## Pu3TlK4O12 (Fmmm, no. 69)
r2SCAN results
energy separation to the next valence band of the same spin: 0.09 eV

## Sn2GaLa8 (C2/m, no. 12)
r2SCAN results
La 5d electron count per atom (filled states): 2.2
band center ε_5d − EF of occupied La states: -1.30 eV
La 4f electron count per atom (filled states): 0.1
band center ε_4f − EF of occupied La states: -0.95 eV
Ga 4s electron count per atom (filled states): 1.1
band center ε_4s − EF of occupied Ga states: -5.96 eV

## Ra2Cu2PaSe5 (C2/m)
r2SCAN+rVV10 results
total magnetic moment per atom: 0.00 μ_B/atom

## Au3Pd3Mg (P63/m, no. 176)
r2SCAN results
real permittivity ε′ at 633 nm: -8.3
imaginary part of the dielectric function at 633 nm: 17

## Na6O5PBr (F-43m, no. 216)
r2SCAN results
average QTAIM atomic volume of Na: 9.5 Å³
average QTAIM atomic volume of P: 2.9 Å³
average QTAIM atomic volume of O: 19.7 Å³
average QTAIM atomic volume of Br: 46.4 Å³

## AgCuSrSi2 (I-4m2, no. 119)
r2SCAN results
worst-axis resistivity scaling figure of merit ρ0 × λ: 15.8 ×10⁻¹⁶ Ω m²

## SnPd2Mg3 (Cmmm, no. 65)
r2SCAN results
ħω_p (intraband, unscreened): 5.15 eV
minimum Drude plasma frequency over polarization directions: 3.69 eV
lowest plasmon energy: 12.79 eV
−ε′/ε″ (633 nm): 0.17
opaque-surface solar absorptance α_sol: 36 %
light transmittance τv of a 10 nm layer: 21 %

## FeMoB (Pmma, no. 51)
r2SCAN results
total magnetic moment per atom: 0.00 μ_B/atom

## Y4SiPS2 (P2/m)
r2SCAN results
remark: metallic, and in good metals electrons carry most of the heat
bulk-to-shear modulus ratio: 1.45
vl: 6.09 km/s
transverse sound velocity: 3.65 km/s
average sound speed v_avg: 4.04 km/s
θD: 424 K
minimum lattice thermal conductivity κ_min: 0.93 W/(m·K)

## Ir3La2Sb4 (Pnma, no. 62)
r2SCAN results
average QTAIM atomic volume of La: 21.9 Å³
average QTAIM atomic volume of Ir: 23.8 Å³
average QTAIM atomic volume of Sb: 23.5 Å³

## Ca4AsNSe (I4mm, no. 107)
r2SCAN results
average QTAIM atomic volume of Ca: 14.2 Å³
average QTAIM atomic volume of As: 45.5 Å³
average QTAIM atomic volume of N: 18.2 Å³
average QTAIM atomic volume of Se: 42.1 Å³

## CrNdO4Cl (C2/m, no. 12)
r2SCAN results
cell volume per atom: 17.4 Å³ per atom

## Ti4SnGeC2 (P-6m2)
r2SCAN results
remark: metallic, and in good metals electrons carry most of the heat
Wiedemann–Franz electronic thermal conductivity at 300 K: 36 W/(m·K)
bulk-to-shear modulus ratio: 1.44
vl: 7.08 km/s
transverse sound velocity: 4.25 km/s
average sound speed v_avg: 4.70 km/s
θD: 580 K
minimum lattice thermal conductivity κ_min: 1.5 W/(m·K)

## AgNiTe (P4/nmm)
r2SCAN results
EFG Vzz (Ag): -2.47 ×10²¹ V/m²
EFG asymmetry parameter η at the Ag site: 0.00
EFG Vzz (Ni): 2.38 ×10²¹ V/m²
EFG asymmetry parameter η at the Ni site: 0.00
magnitude of the Ni quadrupole coupling constant: 9.32 MHz
highest NQR transition frequency for Ni: 4.66 MHz

## Ba2AmB2O6 (C2/m, no. 12)
r2SCAN results
E_form: -2.95 eV atom⁻¹

## C12H12O2 (P21/c, no. 14)
r2SCAN+rVV10 results
modulus of elasticity in shear: 5.7 GPa
Young's modulus (Y): 14.8 GPa
negative ratio of transverse to axial strain: 0.31
crystal density: 1.43 g/cm³
K: 12.7 GPa
universal anisotropy index A^U: 4.2

## PdTi2Ge2 (C2/m, no. 12)
r2SCAN results
lightness (L*): 76
color coordinate a*: 1
color parameter b*: 4
CIELAB chroma C*: 4

## K2ScCO7P (P21/m, no. 11)
r2SCAN + SOC results
energy separation of the spin-split valence bands: 0.00 meV
coefficient α of the SOC-induced valence-band spin splitting: 0.00 eV Å
conduction-band spin splitting: 0.00 meV
spin-splitting coefficient αCB: 0.00 eV Å

## Y8GeP3S4 (R-3m, no. 166)
r2SCAN results
Y 4d electron count per atom (filled states): 2.0
Ge 4s electron count per atom (filled states): 1.3
band center ε_4s − EF of occupied Ge states: -8.55 eV
Ge 4p electron count per atom (filled states): 3.2
band center ε_4p − EF of occupied Ge states: -1.96 eV
P 3p electron count per atom (filled states): 4.0

## ULMOF-2 (dilithium biphenyldicarboxylate)
r2SCAN+rVV10 results
energy above the convex hull: 144 meV/atom
E_coh per atom: 5.52 eV atom⁻¹
crystal density: 1.62 g/cm³

## Pa2GeAs3 (P-4m2)
r2SCAN results
EFG Vzz (Ge): -20.3 ×10²¹ V/m²
EFG asymmetry parameter η at the Ge site: 0.00
magnitude of the Ge quadrupole coupling constant: 96.3 MHz
highest NQR transition frequency for Ge: 16.0 MHz

## Ag3AsF6I2 (C2/m, no. 12)
r2SCAN+rVV10 results
average QTAIM atomic volume of Ag: 22.5 Å³
average QTAIM atomic volume of As: 5.1 Å³
average QTAIM atomic volume of I: 36.5 Å³
average QTAIM atomic volume of F: 14.1 Å³

## RuMn2Te6 (P-31m, no. 162)
r2SCAN+rVV10 results
NN Ru–Te separation: 2.66 angstrom
NN Mn–Te separation: 2.71 angstrom

## SrY2Si6 (P6/mmm)
r2SCAN results
Y 4d electron count per atom (filled states): 2.2
band center ε_4d − EF of occupied Y states: -2.75 eV
Si 3p electron count per atom (filled states): 3.0
band center ε_3p − EF of occupied Si states: -4.19 eV